Calculated properties

1. β-Si3N4 (0001) with surface densities of 6.0 nm⁻² for NH2 and 6.0 nm⁻² for NH, Ta atom (in a molecule with no bond to the surface; bonded to 5 N) of intact adsorbed Ta(NMe2)5, coverage 0.67 per nm²: r²SCAN on r²SCAN+rVV10 geometries Bader charge on Ta in the ground state 2.55 e, Bader atomic charge q(Ta) in the core-hole final state, hole charge counted 2.25 e, extra electrons in the adsorbate's Bader volumes with the core hole relative to the ground state (overestimate of charge transfer) 0.06
2. polar orthorhombic (Pca21) HfO2 with Se on 1.56% of the anion sites, stress-free, Hf32O63Se cell: r²SCAN+rVV10 (remark: not checked against measurements) unit-cell edge length a 5.253 angstrom, lattice parameter b 5.043 angstrom, c 5.055 angstrom
3. surface-hydroxylated (0001) α-Al2O3 (areal density of bridging OH = 15.3 nm⁻²), C atom (bonded to 3 H and O; one of 3 alike) of intact adsorbed Al(OMe)3, coverage 0.73 per nm²: HSE06 ΔSCF on r²SCAN+rVV10 geometries (remark: its lab check passed, but had no case like this) C 1s binding energy (referenced to the vacuum level of the adsorbate-free surface, calibrated to one measured line) 291.02 eV
4. GaAs [F-43m], Cr on Ga's site at the perfect screw dislocation, Burgers vector 1/2⟨110⟩, line along ⟨110⟩, core structure: glide set, reconstructed with a double period, one defect per 16.0 Å of line: HSE06 on r²SCAN geometries (remark: not checked against measurements) stable q (core site, EF − EV = Eg/2) -1 e, most stable charge state in the bulk with the Fermi level at mid-gap -1 e, ε(0/-1) − E_VBM,bulk at the core 0.39 eV, Fermi level above the bulk VBM at which the defect in the bulk changes between charge states +1 and 0 0.09 eV, Fermi level above the bulk VBM at which the defect in the bulk changes between charge states 0 and -1 0.62 eV